Simulation summary

Crystal & Symmetry & System & Functional & Remark & Result \\
\hline
CuAl & C2/m & interstitial H, cell with β = 125° & LAK + defect scattering theory & not checked against measurements & residual resistivity in the dilute limit (averaged over directions) 2.22 μΩ cm per at.% \\
Mo(110), with half a layer of O in threefold hollows (2×1) & - & C atom (bonded to 2 C and N) of intact adsorbed aniline, coverage 0.89 per nm² & PBEsol ΔSCF on r2SCAN+rVV10 geometries & not checked against measurements & core-level C 1s binding-energy shift (relative to C bonded to N and 2 C in gaseous aniline, after adding the adsorbate-free surface's work function) -0.64 eV \\
dangling bond on a silicon atom with two Si and one O nearest neighbors, in the vicinity of the SiO₂/Si(001) interface & - & 1.2 Å into the Si from interface 1, total charge +1, reaction: Si-H → H in one of that atom's back bonds & HISS & one path at one site in one model; the same calculation in HSE06 missed its lab check & reverse barrier 0.09 eV \\
zinc-blende AlSb & - & point defect Cu_Al, charge state -2 & DFT-PBEsol & its small supercell probably lowers the symmetry & on-site force constant of Cu (in any direction) 5.9 eV/Å² \\
Nb(NtBu)(NEt2)3 adsorbed on α-cristobalite SiO2(101) with 4.9 single silanols per nm² & - & molecularly adsorbed at 0.61 per nm² & HSE06-D3//r2SCAN+rVV10 & the same calculation in r2SCAN+rVV10 missed its lab check; at best metastable, as a reacted form is lower in r2SCAN+rVV10 & adsorption energy (negative if bound) -1.24 eV \\
gaseous Cu(vtms)⁺ & - & singlet, rearranged, cation of: (vinyltrimethylsilane)copper & ωB97X-D3(BJ) & - & Hirshfeld charge on the Cu atom 0.59 e \\
oxygen interstitial defect in amorphous In-Ga-Zn oxide of metal composition In:Ga:Zn = 10:1:1 & - & at a site where it rests at charge 0 as a peroxide ion, with O bonded to Ga at 1.86 Å, In at 2.40 Å, and O bonded to Zn at 2.19 Å, In at 2.20 Å, In at 2.22 Å & HISS & a learned potential made the glass; not checked against measurements, and a related check on crystals missed; a single hole may be bound too weakly; one site in one model & effective correlation energy U 0.41 eV \\
rutile GeO₂ & P4₂/mnm & point defect Zn_Ge, ground-state structure at each charge state q & HSEsol & not checked against measurements & relaxation volume (charge -1, Fermi level at the valence band top) 5.2 Å³; relaxation volume (charge -1, Fermi level at the conduction band bottom) -3.1 Å³ \\
•N≡Ga3 center near the Si₃N₄ interface with polar GaN surfaces & - & 0.9 Å into the GaN from interface 2, the N face, (000-1), of GaN against Si3N4, total charge 0, reaction: N• + H2 → N-H + H & DFT-HSE06 & one path at one site in one model; the released atom ends up bonded, not free; the start is hardly a minimum; not checked against measurements & energy of the initial state relative to the neutral dangling bond alone and H2 in the gas 0.81 eV \\
initially bare W(110), after adsorbing 1.2 O per nm² & - & 0.85 nm² cell & r2SCAN+rVV10 & - & number of broken back bonds in the cell 0.0 \\
amorphous In-Ga-Zn oxide (In:Ga:Zn = 3:1:2) & - & interstitial H (charge 0; as H on metal; nearest metals Zn at 1.7 Å, In at 1.9 Å, In at 2.8 Å, Zn at 2.9 Å and Zn at 3.0 Å) & HSE06 on r2SCAN geometries & not checked against measurements; a learned potential made the glass; the structure isn't a minimum in HSE06; this form is never the stable one in HSE06 & standard deviation of the whole ESR pattern from In, Ga and H hyperfine splittings 20.8 mT; standard deviation of the whole ESR pattern from In, Ga and H hyperfine splittings (without the nucleus that adds most) 16.3 mT; participation ratio of the spin (as a share of a cell of about 170 atoms) 0.050 \\
GeNi₂ & P6₃/mmc & at the r2SCAN equilibrium geometry & r2SCAN + spin-orbit coupling + Boltzmann transport with a constant relaxation time & the same calculation in r2SCAN missed its lab check on Hall coefficients for a constant mean free path; the lattice has imaginary phonons at 295 K in one or more functionals & ordinary weak-field Hall coefficient at 295 K (negative if electron-like) (field along a) 0.512 ×10⁻¹⁰ m³/C; ordinary weak-field Hall coefficient at 295 K (negative if electron-like) (field along c) 1.79 ×10⁻¹⁰ m³/C; ordinary weak-field Hall coefficient at 295 K (negative if electron-like) (averaged over directions) 0.937 ×10⁻¹⁰ m³/C \\
the aqueous cleavage of the Si-O bond of Si(OSi(OH)3)(OH)2-OSi(OH)3 (a cluster model of SiO2) by acid hydrolysis with H3O⁺ & - & 3 further explicit waters, etchant at 1 mol/L, associative path & ωB97M-V/C-PCM//B3LYP-D4 & this method missed its lab check; the change with temperature is unreliable; probably too high, as the hydronium must stay beside the bond & log10 of the Eyring rate per bond in s⁻¹ (80 °C, 1 mol/L of etchant) -0.4; log10 of the Eyring rate per bond in s⁻¹ (160 °C, 1 mol/L of etchant) 0.0 \\
reaction cyclo[CH(SiI)CHCHCHCH]* → cyclo[CH(Si)CHCHCHCH]* + I* on Si-terminated TiSi(210) (axes b < c < a) & - & - & harmonic transition-state theory on RPBE//rev-vdW-DF2 & - & log10 of the forward rate constant in s⁻¹ (200 °C) -0.1; log10 of the forward rate constant in s⁻¹ (300 °C) 1.9; log10 of the forward rate constant in s⁻¹ (400 °C) 3.4; log10 of the backward rate constant in s⁻¹ (300 °C, per site at unit coverages) 3.7 \\
O adatom overlayer on Si-terminated TiSi₂(111) (C54 phase) & - & 1.36 nm² surface supercell & rev-vdW-DF2 & the surface itself rearranges; lies above a mixture of thinner and denser layers in rev-vdW-DF2 & work function (8.8 per nm²) 5.34 eV; mean Bader charge per adsorbate (8.8 per nm²) -1.50 e; work function (11.0 per nm²) 5.50 eV; mean Bader charge per adsorbate (11.0 per nm²) -1.50 e; work function (13.2 per nm²) 5.61 eV; mean Bader charge per adsorbate (13.2 per nm²) -1.51 e \\
AlNi₃ & Pm-3m & F interstitial migration & DFT-r2SCAN & not checked against measurements; run without spin, though r2SCAN would give the crystal moments & migration barrier for diffusion in three dimensions (without zero-point energy) 0.50 eV; migration barrier for diffusion in three dimensions (with zero-point energy) 0.46 eV \\